Calculated properties

crystal & space group & system & functional & remark & result \\
\hline
Fe adatom on free-standing graphene with a hexavacancy (one six-membered ring missing) whose 6 rim atoms are replaced by N & - & - & r2SCAN+rVV10 & not checked against measurements; the atom falls into the opening, which then holds it; leaving the opening costs more & E$_{b}$ for penetration through the sheet, from the landing site 0.00 eV \\
hydroxylated α-cristobalite SiO$_{2}$(101) with 4.9 single silanols per nm² & - & etch step (*CH2)2(*O)SiF + HF(g) + H2O(g) → (*CH2)(*O)SiF2 + *CH3 + H2O(g) (HF breaking the Si-C back bond, with H2O as the proton's relay; CH2 in place of two of the site's O neighbours), cell area 1.63 nm² & HSE06-D3(BJ)//r2SCAN+rVV10 & not checked against measurements & ΔE$_{co}$-ads of the two molecules prior to reaction (negative means binding) -1.29 eV; ΔE$_{rxn}$ (separated reactants → separated products) -0.83 eV; energy change from the separated reactants to the products as adsorbed, desorption not included -1.36 eV; product desorption energy 0.52 eV \\
zinc-blende AlP & F-43m & W on Al's site & r2SCAN with HSE06 band edges & spin-orbit coupling matters here, and is left out; less sure for a partly filled d or f shell & E(+/0) - E$_{VBM}$ 1.78 eV; E$_{CBM}$ - E(+/0) 0.51 eV \\
rutile TiO$_{2}$ & - & (110) film at -2% biaxial strain, space group Imma, the ideal rutile cell's axes a ≤ b & PBEsol on r2SCAN+rVV10 geometries & this method missed its lab check & electronic dielectric constant along a 7.09; bb component of the electronic dielectric tensor 7.09; ε$_{∞}$ (E ∥ c) 8.49 \\
fluorine-passivated α-Al$_{2}$O$_{3}$(0001) with 15.3 fluorine atoms per nm² & - & ligand transfer F* + AlCl(CH3)2 → Cl* + AlF(CH3)2, which hands Cl to a top Al atom (originally bonded to 3 O and 3 F; already with 2 Cl in place of as many F), cell area 1.37 nm² & rev-vdW-DF2//r2SCAN+rVV10 & not checked against measurements; a surface atom is also pulled from its site; the product has a lower form & ΔE$_{rxn}$ (separated reactants → separated products) 1.35 eV; product desorption energy 1.44 eV \\
gas-phase oxidative addition Ru(C2H5)Cp(CO) + NH3 → RuH(C2H5)(NH2)Cp(CO) & - & - & transition-state theory with Eckart tunneling on r2SCAN-D4//ωB97X-D3(BJ) & the same calculation in ωB97M-V missed its lab check on rates; may be far slower at low pressure & log10(k$_{∞}$/cm³ molecule⁻¹ s⁻¹) at 100 °C -24.8; log10(k$_{∞}$/cm³ molecule⁻¹ s⁻¹) at 200 °C -22.4; log10(k$_{∞}$/cm³ molecule⁻¹ s⁻¹) at 300 °C -20.8; log10(k$_{∞}$/cm³ molecule⁻¹ s⁻¹) at 400 °C -19.6 \\
the gas-phase reaction ZnMe(OMe) → ZnHMe + HCHO & - & - & ωB97M(2)//PBE0-D3(BJ) & not checked against measurements & reaction enthalpy change, ΔH$_{rxn}$ (298 K) 123.9 kJ mol⁻¹ \\
transition state of the gas-phase reaction Al(CH3CH(CH3)O)(CH3)2 + cyclo[CH2SiH2CH2SiH2] → Al(CH2SiH2CH2SiH2OCH(CH3)2)(CH3)2 & - & singlet path; second reactant: a molecular model of a carbosilane ring of two Si; surface modeled: a low-k organosilicate & ωB97X-D3(BJ) & another of the model's groups binds in the highest saddle, which may lie too low & forming Si–O bond length 1.89 Å; Si–O Mayer bond order (forming bond) 0.55 \\
H-covered Si(110) surface, apart from the reacting sites & - & reaction Br* + H* → HBr(g) (recombinative desorption) at two top atoms that surface each other across a trough (Si-Br and Si-H), surface supercell of 1.25 nm² & r2SCAN+rVV10 & this method missed its lab check on barriers; no saddle was found & forward reaction barrier, E$_{a}$,fwd 3.17 eV \\
bare Ru(0001) & - & C atom (bonded to 2 C and N, and to Ru of the surface; C-C 1.42 to 1.44 Å, C-N 1.42 Å, C-surface Ru 2.35 Å) of intact adsorbed benzotriazole, coverage 0.99 per nm² & RPBE ΔSCF on r2SCAN+rVV10 geometries & its lab check passed, but had no case like this & C 1s XPS peak position on a Fermi-referenced binding-energy scale calibrated with one measured line 285.49 eV \\
a single Pd adatom on Ta(110) & - & - & r2SCAN+rVV10 & this method missed its lab check on metal adatoms & adsorption energy relative to the free atom (negative = bound) -5.482 eV \\
gas-phase dissociative ionization e⁻ + ZrCl3(NHtBu) → ZrCl3⁺ + NHtBu + 2 e⁻ & - & - & r2SCAN-D4//ωB97X-D3(BJ) & not checked against measurements & thermochemical onset at 0 K 11.77 eV \\
InGaZnO$_{4}$ (amorphous, quench rate = 270 K/ps) & - & O atom (neighbours Ga at 2.06 Å (which has 5 O), Zn at 2.12 Å (4 O), In at 2.22 Å (5 O), In at 2.41 Å (4 O), In at 2.55 Å (5 O); 5.05 Å from the defect) at an O vacancy holding one H (charge 0; as H on metal; the missing O was bonded to 1 In, 1 Ga and 1 Zn; nearest metals Zn at 1.4 Å, Ga at 2.0 Å, In at 3.0 Å, In at 3.2 Å and Ga at 3.3 Å) & DFT (r2SCAN) & a learned potential made the glass; it may ionize in a larger cell; this form is never the stable one in HSE06 & site-projected s spin magnetisation (PAW sphere) 0.010 electrons; α minus β p-electron population in the atom's PAW sphere 0.083 electrons \\
gas-phase ion-pair formation e⁻ + InH2(NMe2) → InH(NMe2)⁺ + H⁻ + e⁻ & - & - & r2SCAN-D4//ωB97X-D3(BJ) & not checked against measurements & thermochemical onset at 0 K 8.82 eV \\
reaction SiH$_{2}$Br(g) → SiHBr(g) + H(g) & - & - & B2GP-PLYP-D3(BJ)//ωB97X-D3(BJ) & not checked against measurements & BDE(0 K) 2.50 eV \\
bare RuAl (110) substrate & - & F atom (bonded to B, and to Ru of the surface; one of 2 alike) of intact adsorbed BF3, surface concentration Γ = 1.00 nm⁻² & r2SCAN on r2SCAN+rVV10 geometries & - & ground-state QTAIM charge of F -0.84 e; Bader atomic charge q(F) in the core-hole final state, hole charge counted -0.07 e; Bader electrons gained by the adsorbate upon core-hole creation (overestimates the charge transfer) 0.51 \\
C6H6 adsorbed on Ir(211) & - & - & rev-vdW-DF2 & - & vibrational zero-point energy change accompanying adsorption 0 eV; net charge of the adsorbed species by Bader analysis -0.07 e; adsorption-induced work function change at a coverage of one adsorbate per 1.09 nm² -0.99 eV; top harmonic vibrational frequency of the adsorbed species 3085 cm⁻¹ \\
wz-GaN:Mg,Zr with 16.7% Mg and 16.7% Zr as percentages of all cation sites & - & stress-free, Ga$_{32}$Mg$_{8}$Zr$_{8}$N$_{48}$ SQS supercell, one configuration & r2SCAN+rVV10 & - & mass density ρ 5.435 g/cm^3; effective polar optical phonon frequency in the plane normal to c 528 cm⁻¹; effective polar phonon frequency for E ∥ c 450 cm⁻¹ \\
amorphous InZnO_x (In/Zn = 2/1) & - & In atom (bonded to 5 O at 2.04 to 2.23 Å), defect-free, melt-quenched sample 1 & r2SCAN with semicore states & such values missed their lab check, which had only other elements; a learned potential made the glass; the sign means little, as η is near 1 & ¹¹⁵In NQCC (C_Q) -273 MHz \\
gas-phase negative ion formation via e⁻ + ZrF$_{3}$(NH$_{2}$) → ZrF$_{2}$(NH$_{2}$)⁻ + F & - & - & B2GP-PLYP-D3(BJ)//ωB97X-D3(BJ) & not checked against measurements & thermochemical onset at 0 K 6.02 eV \\
first saddle point along the Si–O bond-breaking path for Si(OH)$_{3}$-OSiH$_{3}$ (SiO$_{2}$ cluster model) + F⁻ in water & - & 2 further explicit waters, etchant at 1 mol/L, associative path; at this point: Si-F forms & ωB97M-V/SMD//B3LYP-D4 & - & Wiberg index of the scissile Si–O bond to the leaving group 0.61; net atomic charge of the silicon centre from intrinsic atomic orbitals 1.89 e; leaving O atom charge (IAO) -1.04 e; Si-F Wiberg bond order (forming bond) 0.26 \\
HfZrO4 & Pc & C on O's site, polar orthorhombic phase, Hf and Zr in alternate (001) planes, charge +3, spin 1/2, on the O site with 2 Hf and 2 Zr at a mean 2.19 Å, about C1 symmetry, nucleus: O with 1 C at 1.38 Å, 2 Zr at 2.16 to 2.48 Å and 1 Hf at 2.29 Å, 1.38 Å from the atom with the most spin & hybrid DFT (HSE06) & - & net p-electron spin within the atom's projector augmented-wave sphere 0.059 electrons \\
monoclinic P21/c ZrO$_{2}$ with 9.38% cation-site Sr doping and 4.69% of O sites vacant for charge compensation & - & stress-free, Zr$_{29}$Sr$_{3}$O$_{61}$ SQS supercell, one configuration & hybrid DFT (HSE06) & not checked against measurements & one third of the trace of the optical dielectric tensor 4.33 \\
H/Ge(100)-(2×1) at 1 ML coverage (one H on each dimerized Ge) & - & band of the antisymmetric C-H stretch of CH3 bonded to C (6 modes per cell) at the reacting site after the step Ge-H* + Hf(NEtMe)4 → Ge-Hf(NEtMe)3* + HNEtMe, simulation cell of 1.3 nm² & rev-vdW-DF2 & not checked against measurements; the product may have lower forms & IR intensity per cell with the field normal to the surface 26 km/mol \\